{"compound": "Ir2LiTb3", "space_group": "P-3m1", "method": "isotropic Eliashberg theory in r²SCAN", "superconducting T_c within the isotropic approximation to Eliashberg theory [K]": 0.0}
{"compound": "Pb3Sn", "space_group": "P63/m", "method": "isotropic Eliashberg theory in r²SCAN", "superconducting T_c within the isotropic approximation to Eliashberg theory [K]": 7.4}
{"compound": "Sc2Si3", "space_group": "Fdd2", "method": "isotropic Eliashberg theory in r²SCAN", "superconducting T_c within the isotropic approximation to Eliashberg theory [K]": 0.2}
{"compound": "Al4Si", "space_group": "I4/m", "method": "isotropic Eliashberg theory in r²SCAN", "superconducting T_c within the isotropic approximation to Eliashberg theory [K]": 5.4, "measured": "Al0.8Si0.2 (alloy, Fm-3m): superconducting temperature = 11 K (approximate value and composition, metastable, high-pressure synthesized)"}
{"compound": "As2Hf3PRu3", "space_group": "P-62m", "system": "spin-orbit: if heavy", "method": "Eliashberg theory (on r²SCAN's linear response, with PBEsol's spin-orbit correction)", "superconducting T_c within the isotropic approximation to Eliashberg theory [K]": 16.2, "r2SCAN superconducting critical temperature from the anisotropic Eliashberg equations with any spin–orbit coupling (SOC) correction applied [K]": 16.9, "λ_ep": 2.10, "logarithmic average phonon frequency ω_log in r2SCAN, including any spin-orbit correction [meV]": 8.6, "Sommerfeld constant from r2SCAN with any spin-orbit coupling correction included [mJ/(mol K²)]": 45.79, "intrinsic London penetration depth from r²SCAN, with any correction for spin-orbit coupling [nm]": 109}
{"compound": "Cu", "space_group": "Fm-3m", "method": "isotropic Eliashberg theory in r²SCAN", "superconducting T_c within the isotropic approximation to Eliashberg theory [K]": 0.0}
{"compound": "N4NbTi3", "space_group": "R-3m", "method": "isotropic Eliashberg theory in r²SCAN", "superconducting T_c within the isotropic approximation to Eliashberg theory [K]": 3.5}
{"compound": "Li2RuSi3", "space_group": "P63/mmc", "method": "isotropic Eliashberg theory in PBEsol", "superconducting T_c within the isotropic approximation to Eliashberg theory [K]": 15.1}
{"compound": "Pd4Be7Si", "space_group": "P-3m1", "system": "spin-orbit: if heavy", "method": "isotropic Eliashberg theory in r²SCAN", "superconducting T_c within the isotropic approximation to Eliashberg theory [K]": 1.1}
{"compound": "AgSbTe3", "space_group": "R3m", "method": "isotropic Eliashberg theory in PBEsol", "superconducting T_c within the isotropic approximation to Eliashberg theory [K]": 3.2}
{"compound": "BaGe", "space_group": "Cmcm", "system": "spin-orbit: if heavy", "method": "isotropic Eliashberg theory in r²SCAN", "superconducting T_c within the isotropic approximation to Eliashberg theory [K]": 0.0}
{"compound": "HfN4TaTi2", "space_group": "I4/mmm", "method": "isotropic Eliashberg theory in PBEsol", "superconducting T_c within the isotropic approximation to Eliashberg theory [K]": 18.6}